Computed values

Formula  Symmetry  System  Theory  Remark  Directionally averaged hole effective mass (harmonic mean) [m₀]
Cs2Ga2As2O  C2/m  -  r2SCAN+D4  doubtful  0.505
GaF3 (gallium(III) fluoride)  R-3m, No. 166  -  PBEsol  doubtful  2.436
MgK2GeSe4  I-42m, No. 121  -  SCAN  doubtful  0.865
SrSc2O4 (strontium scandate)  Cmcm, No. 63  -  PBEsol  doubtful  1.388
B4P3As  I-42m, No. 121  -  HSE06  -  0.265
GeSbTe  Pnna, No. 52  ultrathin sheet, 1 layer thick  r²SCAN  -  0.661
Al3GaP2Sb2  Cm, No. 8  -  TM  -  0.230
GaAlAu2Zr2  P-4m2, No. 115  -  WC  -  0.265